Calculated properties

Germanium substituting for indium in AsInRb [C2/m, no. 12] (1 in every 12 substituted) was studied in DFT-r2SCAN, where its length of lattice vector a equals 11.31 Å, its lattice constant b equals 4.458 Å, its c-axis length equals 8.069 Å, its mean dopant–neighbour distance over the 4 closest atoms equals 2.691 Å and its relative change in volume per atom equals 0.025 %. Br5CsMgRb2 [Immm, no. 71] was studied in DFT-HSE06, where its length of lattice vector a equals 5.317 Å, its lattice constant b equals 8.001 Å, its c-axis length equals 16.07 Å, its density ρ equals 3.536 g/cm3, its average nearest-neighbor distance ⟨d_NN⟩ equals 2.977 Å and its shortest nearest-neighbor distance equals 2.659 Å. Chromium substituting for silicon in wurtz-stannite CZSiS (1 in every 4 substituted) was studied in DFT-HSE06, where its length of lattice vector a equals 7.389 Å, its lattice constant b equals 6.475 Å, its c-axis length equals 6.158 Å, its mean dopant–neighbour distance over the 4 closest atoms equals 2.211 Å and its relative change in volume per atom equals 0.488 %. Within DFT-r2SCAN, Cu2HgBr3I [Cm] is found to have a length of lattice vector a of 8.122 Å, a lattice constant b of 8.188 Å and a c-axis length of 7.214 Å.